Task: estimate the r²SCAN+rVV10 result for the reaction Mo(CO)6 → Mo(CO)5* + CO on Si3N4 (amorphous, 4.3 F and 4.3 NH per nm² of surface) (cell footprint 1.16 nm²) (remark: one patch of a glass that a learned potential made; the slab has a lower form).
Answer: Mo–N separation at the saddle point for the bond that forms 3.07 Å, Mo–C separation at the saddle point for the bond that breaks 2.95 Å, lower bound on the saddle-point imaginary frequency 88 1/cm and ZPE(TS) − ZPE(separated reactants) -0.02 eV